Q: What does PBE give for neutral interstitial O in potassium platinum carbide (K2PtC2) in P-3m1 (30-site supercell, all Δμ = 0 relative to the elemental phases) (remark: doubtful: it includes the strain energy of another functional's geometry)?
A: The formation energy is -0.58 eV.

Task: estimate the PBE result for a neutral native O interstitial in stishovite (silica) in P42/mnm (24-atom host supercell, Si-rich regime) (remark: doubtful: it includes the strain energy of another functional's geometry).
Answer: formation energy 9.81 eV

Task: estimate the PBEsol result for a neutral Na vacancy (6-fold site) in sodium aluminum phosphide (Na3AlP2) in C2/c (24-site supercell, all Δμ = 0 relative to the elemental phases).
Answer: formation energy 1.76 eV

Q: What does rev-vdW-DF2 give for a neutral Si vacancy in ordered Si0.5Ge0.5O2 in P-4m2 (24-site supercell, all Δμ = 0 relative to the elemental phases)?
A: The formation energy is 13.84 eV.

Q: What does PBE give for a neutral Al vacancy in indium aluminum oxide (InAlO3) in R3c (40-site supercell, all Δμ = 0 relative to the elemental phases)?
A: The formation energy is 11.70 eV.

Task: estimate the r2SCAN result for neutral interstitial B in ordered Sn0.5Ge0.5 in P-3m1 (36-atom host supercell, Ge-rich regime) (remark: doubtful: it includes the strain energy of another functional's geometry).
Answer: formation energy 0.95 eV

Q: What does PBEsol give for a neutral Sc-on-Y antisite in YScInN3 in I4mm (30-atom cell, from the pure elements)?
A: The formation energy is -0.37 eV.

Q: What does PBE give for a neutral Sn vacancy in rutile SnO2 in P42/mnm (24-atom cell, O-rich) (remark: doubtful)?
A: The formation energy is 6.72 eV.

Task: estimate the PBEsol result for a neutral Zr vacancy in zirconium nitride in P63/mmc (36-atom host supercell, N-rich regime).
Answer: formation energy 0.83 eV

Task: estimate the LDA result for a neutral As vacancy (site 1 of 2) in As2 In4 N1 P1 in R3m (32-site supercell, all Δμ = 0 relative to the elemental phases) (remark: doubtful: it includes the strain energy of another functional's geometry).
Answer: formation energy 1.89 eV

Q: What does r2SCAN give for a neutral In vacancy (next to 10 In and 2 Sn) in In5Sn in R32 (under +2% of biaxial strain in the (0001) plane, 24-atom cell, Sn-rich) (remark: doubtful: it includes the strain energy of another functional's geometry)?
A: The formation energy is 0.29 eV.

Task: estimate the PBE result for a neutral Ba vacancy in barium zirconium tin oxide (Ba2ZrSnO6) in I4/m (30-site supercell, all Δμ = 0 relative to the elemental phases).
Answer: formation energy 8.60 eV

Q: What does PBE+D3 give for a neutral Se vacancy in ordered AgIn0.5Ga0.5Se2 in I-4 (32-site supercell, all Δμ = 0 relative to the elemental phases) (remark: doubtful: it includes the strain energy of another functional's geometry)?
A: The formation energy is 2.13 eV.

Task: estimate the PET-OMat-S (machine-learned potential) result for neutral interstitial B in ordered Ta0.5Nb0.5N in P-3m1 (32-site supercell, all Δμ = 0 relative to the elemental phases).
Answer: formation energy 4.45 eV

Task: estimate the PBE result for a neutral Al-on-Ag antisite in RuNiAgAl2 intermetallic in I4mm (25-site supercell, all Δμ = 0 relative to the elemental phases).
Answer: formation energy -1.81 eV

Task: estimate the r2SCAN result for a neutral K vacancy in KHg2 intermetallic in Imma (24-atom host supercell, K-rich regime).
Answer: formation energy 1.29 eV

Q: What does PET-MAD-S 1.6 (machine-learned potential) give for a neutral B vacancy (site 3 of 3) in molybdenum diboride in P63/mmc (48-atom host supercell, Mo-rich regime)?
A: The formation energy is -0.04 eV.

Q: What does PBEsol give for a neutral Te vacancy (site 4 of 4) in Cd3 Se1 Te2 in P3m1 (36-site supercell, all Δμ = 0 relative to the elemental phases) (remark: doubtful)?
A: The formation energy is 2.32 eV.

Q: What does rev-vdW-DF2 give for a neutral C vacancy in C1 Hf1 N2 Zr2 in P-3m1 (24-site supercell, all Δμ = 0 relative to the elemental phases) (remark: doubtful: it includes the strain energy of another functional's geometry)?
A: The formation energy is 1.90 eV.

Task: estimate the PBE+D3 result for a neutral O vacancy (next to 3 Mg and 3 Zn) in Mg2ZnO3 in P-3m1 (24-atom cell, from the pure elements) (remark: doubtful: it includes the strain energy of another functional's geometry).
Answer: formation energy 5.54 eV

Q: What does SevenNet-l3i5 (machine-learned potential) give for neutral interstitial H in rutile-type iridium oxide (24-atom host supercell, O-rich regime)?
A: The formation energy is -0.11 eV.

Q: What does LAK give for a neutral P vacancy in As1 In3 P2 in P-3m1 (24-site supercell, all Δμ = 0 relative to the elemental phases) (remark: doubtful: it includes the strain energy of another functional's geometry)?
A: The formation energy is -0.05 eV.

Task: estimate the r2SCAN result for a neutral Si vacancy (next to 2 Si and 2 Sn) in Ge1 Si4 Sn1 in Imm2 (30-site supercell, all Δμ = 0 relative to the elemental phases) (remark: doubtful: it includes the strain energy of another functional's geometry).
Answer: formation energy 2.01 eV

Q: What does r2SCAN+rVV10 give for a neutral Al interstitial in YGa4AlN6 in Cm (36-atom cell, from the pure elements) (remark: doubtful: it includes the strain energy of another functional's geometry)?
A: The formation energy is 6.78 eV.

Q: What does PET-OMat-S (machine-learned potential) give for a neutral native Mg interstitial in ordered Mg0.25Zn0.75O in P3m1 (32-site supercell, all Δμ = 0 relative to the elemental phases) (remark: doubtful: the cell, or its vacuum, may be too small for this result)?
A: The formation energy is 1.93 eV.

Q: What does PBE give for a neutral Fe vacancy in C15 ZrFe2 in Fd-3m (24-atom host supercell, Zr-rich regime) (remark: doubtful: it includes the strain energy of another functional's geometry)?
A: The formation energy is 2.07 eV.

Q: What does PBEsol give for neutral interstitial O in ordered InP0.75As0.25 in R-3m (32-site supercell, all Δμ = 0 relative to the elemental phases)?
A: The formation energy is -1.96 eV.

Task: estimate the PBE result for a neutral Sc vacancy in ScTaO4 in Cmmm (24-atom cell, from the pure elements).
Answer: formation energy 13.89 eV

Task: estimate the PBEsol result for neutral interstitial H in titanium iridium oxide (TiIrO4) in Cmmm (24-site supercell, all Δμ = 0 relative to the elemental phases).
Answer: formation energy -0.46 eV

Q: What does PBEsol give for a neutral native Si interstitial in Ge1 Si3 Sn2 in P3m1 (24-site supercell, all Δμ = 0 relative to the elemental phases) (remark: doubtful: it includes the strain energy of another functional's geometry)?
A: The formation energy is 2.29 eV.

Q: What does r2SCAN give for a neutral Ge vacancy (next to 2 Ge and 2 Si) in Ge2 Si3 Sn1 in Imm2 (30-site supercell, all Δμ = 0 relative to the elemental phases) (remark: doubtful: it includes the strain energy of another functional's geometry)?
A: The formation energy is 2.13 eV.

Task: estimate the PW91 result for a neutral S vacancy (next to 2 Mo and 1 Re) in a sheet of molybdenum rhenium sulfide (MoReS4) (36-site supercell, all Δμ = 0 relative to the elemental phases).
Answer: formation energy 1.33 eV